Simulation summary

hybrid DFT (HSE06) predicts that Hf4O [C2/c] has a mean density of states in a window of roughly ±0.4 eV centred on E_F of 0.402 states/eV per atom. DFT (r2SCAN) gives a neutral Co-on-W antisite (Co_{W}) in W2CoPt [I4/mmm] (36-site supercell) a mean density of states in a window of roughly ±0.4 eV centred on E_F of 0.628 states/eV per atom, a spin polarization near the Fermi level of 15.43 %, a net μ_spin per cell of 9.342 μB and a max. atomic spin moment m_s of 1.835 μB. hybrid DFT (HSE06) predicts that RuPt2Ni2Al5(110) [P4mm] (8.5 Å thick layer) (remark: doubtful: it includes the strain energy of another functional's geometry) has a γ_surf of 1.63 J/m^2. HSE12 predicts that the (010) surface of LuH2O2Cl [P21/m] (3.5 Å film) has an electron affinity (EA) of 1.46 eV. r2SCAN+SOC predicts that SrAu2Sn2 [P21/m] (remark: doubtful: it includes the strain energy of another functional's geometry) has a heat of formation of -0.60 eV atom⁻¹. SCAN gives I substituting for Te in AgAlSTe [I212121] (1 in 8) (remark: doubtful: it includes the strain energy of another functional's geometry) a substitution energy of 1.08 eV. HSE12 predicts that ordered Zr0.5Ti0.5C(11-20) [R-3m] (9.5 Å thick layer) has an electron work function of 3.51 eV. PET-MAD-S 1.6 (machine-learned potential) gives a neutral Nb vacancy in Nb2RhAl3 [P63/mmc] (36-atom cell, from the pure elements) an energy of formation of 3.40 eV. hybrid DFT (HSE06) gives a Ge-for-As substitution (Ge_{As}) (next to 4 In) in In3Ga2As2Sb3 [R3m] (1 in every 8 substituted) a calculated energy gap between occupied and unoccupied states of 0.000 eV. r2SCAN+D3(BJ) predicts that TaW4S8Se2 [P1] has a length of lattice vector a of 3.234 Å, a lattice constant b of 6.472 Å and a cell length c of 14.11 Å. BEEF-vdW predicts that a neutral Si vacancy defect (Vac_{Si}) (site 1 of 3) in Ca2CoPt3Si4 [P-4m2] (30-site supercell) has a mean density of states in a window of roughly ±0.4 eV centred on E_F of 0.523 states/eV per atom, a spin polarization near the Fermi level of 3.64 % and a max. atomic spin moment m_s of 0.676 μB. hybrid DFT (HSE06) gives the (100) surface of Cd5S4Te [I-4m2] (4.2 Å film) an electron affinity (EA) of 3.47 eV.